Computed values

formula; space group; system; experimental value; theory; result
Rb5CuO2Te; P4/mmm, #123; -; -; PBEsol; wavenumber of the lowest-lying optical phonon at the Brillouin zone centre (negative if imaginary) 44.98 1/cm
V3GaC; Pm-3m, #221; -; -; r2SCAN+SOC; "density of states N(E) averaged over approximately E_F ± 0.2 eV 0.757 states/eV per atom; largest local magnetic moment (spin contribution) 0.976 μB; maximum absolute site-resolved orbital moment m_orb 0.020 μB"
As2Te5; C2/m; +2% biaxial strain in the (100) plane, other dimensions held; -; r2SCAN+D3(BJ); "mean NN distance 2.733 angstrom; d_min(Te–first shell) 2.686 angstrom; d_max from Te to its first coordination shell 3.010 angstrom"
In2Ga2S3Te; Pm, #6; -; -; MN15-L; theoretical band gap E_g 1.35 eV
A15 V3Pt; Pm-3n, #223; at p = 6 GPa; V3Pt (A15, Pm-3n) at ambient pressure: a = 4.817 Å; r²SCAN; "lattice parameter a 4.750 angstrom; D_calc 10.78 g/cm3; mean NN distance 2.445 angstrom; d_min(Pt–first shell) 2.655 angstrom; d_max from Pt to its first coordination shell 2.655 angstrom; volumetric strain -2.388 %"
Ag2Cu5; R-3m; -; -; r²SCAN; V/N 13.3 Å³ per atom
CS2 (carbon disulphide); Pnma, #62; -; -; r2SCAN+D3(BJ); V/N 26.0 Å³ per atom
TiMoTaC3; P3m1; -1% uniaxial strain along [0001]; -; r²SCAN; "density of states N(E) averaged over approximately E_F ± 0.2 eV 0.387 states/eV per atom; energy relative to the unstrained structure 1.489 meV/atom; uniaxial stress (tension positive) -4.561 GPa"